Crystal; System; Functional; Result
gaseous NiCl2(PH3)⁺; doublet, cation of: dichloro(phosphine)nickel; ωB97X-D3(BJ); "shortest distance from the central nickel atom to a ligand chlorine atom 2.030 Å; maximum centre-to-ligand Ni–Cl distance 2.052 Å; distance between Ni and P 2.141 Å; Cl-Ni-Cl bond angle 178 °; smallest Cl–Ni–P valence angle 84 °; maximum Cl–Ni–P valence angle 94 °"
gaseous NiCl2(NCMe)⁻; doublet, in loosely held pieces, anion of: (acetonitrile)dichloronickel; ωB97X-D3(BJ); "closest Ni-Cl distance 2.154 Å; distance between Ni and N 5.863 Å"
gaseous NiCl2(NCMe)⁺; doublet, cation of: (acetonitrile)dichloronickel; ωB97X-D3(BJ); "shortest distance from the central nickel atom to a ligand chlorine atom 2.150 Å; maximum centre-to-ligand Ni–Cl distance 2.197 Å; distance between Ni and N 1.930 Å; Cl-Ni-Cl bond angle 73 °; smallest Cl–Ni–N valence angle 117 °; maximum Cl–Ni–N valence angle 170 °"